Crystal & Space group & Case & Functional & Remark & Result \\
\hline
YSc$_{2}$CrO$_{6}$ & Cmc2$_{1}$ & - & PBE+U & - & E$_{f}$ -3.5 eV atom⁻¹ \\
La$_{12}$Co$_{6}$In & Im$\bar{3}$ & - & PBE & - & E$_{f}$ -0.2 eV atom⁻¹ \\
HgClI & P$\bar{4}$m2 & - & PET-MAD-S 1.6+D3(BJ) (machine-learned potential) & - & E$_{f}$ -0.7 eV atom⁻¹ \\
Sr$_{2}$SnTiO$_{6}$ & P4/mmm & at a pressure of 3 GPa & PBEsol & - & lattice parameter along the a axis 5.588 Å; unit-cell parameter c 3.966 Å; crystal density 5.870 g/cc; mean nearest-neighbor separation 2.118 Å \\
SrHfPt$_{2}$ & Amm2 & - & PET-OMAD-S (machine-learned potential) & - & lowest optical-branch frequency at the BZ center (negative for an imaginary mode) 62.80 cm^-1 \\
HgCl$_{2}$ & R$\bar{3}$m & - & vdW-DF-C09 & - & bulk elastic modulus 29 GPa \\
AuScO$_{3}$ & C2/c & - & SevenNet-l3i5 (machine-learned potential) & - & lowest optical-branch frequency at the BZ center (negative for an imaginary mode) 93.37 cm^-1 \\
Bi$_{2}$Sb$_{4}$Te$_{9}$ & - & two-dimensional crystal & rSCAN & - & hole effective mass m$_{h}$* harmonically averaged over directions 0.595 m₀ \\
Hg$_{7}$S$_{5}$Se$_{2}$ & R3m & - & PET-OMat-S+D3(BJ) (machine-learned potential) & - & bulk elastic modulus 53 GPa \\
Y$_{3}$Sc$_{2}$AlN$_{6}$ & P3m1 & +2.4% uniaxial strain parallel to [11$\bar{2}$0] & PBE & - & mean transverse normal strain -0.550 % \\
CuRuMoNi & F-43m & - & PET-OMat-S (machine-learned potential) & - & elastic tensor component C$_{11}$ 178.4 GPa; elastic tensor component C$_{12}$ 244.5 GPa; elastic tensor component C$_{44}$ 95.01 GPa \\
half-Heusler NbCoSb & - & +2.4% biaxial strain in (001), no Poisson relaxation & r2SCAN & - & calculated band-gap energy 0.0 eV \\
Li2AgCl3 & C2/m & - & HSE06@PBE & - & calculated band-gap energy 4.5 eV \\
Sr$_{3}$HfTi$_{2}$O$_{9}$ & P$\bar{3}$m1 & - & MACE-MPA-0 (machine-learned potential) & - & lowest optical-branch frequency at the BZ center (negative for an imaginary mode) -45.68 cm^-1 \\
AlTaO$_{4}$ & Cmmm & biaxial ε$_{∥}$ = +2%, (100) plane & PBE & doubtful & lowest optical-branch frequency at the BZ center (negative for an imaginary mode) -53.35 cm^-1 \\
Pb2ZrTiO6 & Fm-3m & - & PBE & - & V/N 14 Å^3/atom \\
Ta$_{2}$Nb$_{2}$AsP$_{3}$ & Pmm2 & -1.2% uniaxial strain parallel to [100] & r2SCAN & - & lattice parameter along the a axis 3.310 Å; cell length b 3.381 Å; unit-cell parameter c 11.56 Å; crystal density 9.189 g/cc; mean nearest-neighbor separation 2.538 Å; shortest Ta nearest-neighbour distance 2.526 Å \\
Mo$_{2}$PtAg & Pmm2 & -2% uniaxial strain parallel to [001] & PBE & - & V/N 16 Å^3/atom \\
Ru$_{5}$Pt$_{3}$ & P$\bar{6}$m2 & - & r2SCAN & - & lattice parameter along the a axis 2.726 Å; unit-cell parameter c 17.74 Å; crystal density 15.87 g/cc; mean nearest-neighbor separation 2.652 Å; shortest Ru nearest-neighbour distance 2.595 Å; longest Ru–neighbour distance in the first coordination sphere 2.747 Å \\
W$_{3}$MoSe$_{6}$Te$_{2}$ & Pmm2 & -2% uniaxial strain parallel to [001] & GW (G₀W₀@PBE) & - & calculated minimum direct band gap 1.139 eV \\
Ca$_{4}$PtO$_{6}$ & R$\bar{3}$c & - & r2SCAN & doubtful: it includes the strain energy of another functional's geometry & E$_{f}$ -2.6 eV atom⁻¹ \\
Hf$_{3}$NbN$_{4}$ & C2/m & biaxial ε$_{∥}$ = +2.4%, (010) plane & PBE & - & D(E) averaged from about 0.2 eV below to about 0.2 eV above E$_{F}$ 0.323 states/eV per atom; ΔE vs. the undeformed cell 20.16 meV/atom; mean in-plane stress σ$_{∥}$ (positive = tensile) 11.08 GPa \\
W2SeTe3 & Imm2 & - & rev-vdW-DF2 & - & V/N 24 Å^3/atom \\
ZrTiO$_{4}$ & Cm & +1.6% uniaxial strain parallel to [010] & PBEsol & doubtful & electron effective mass 5.34 m₀ \\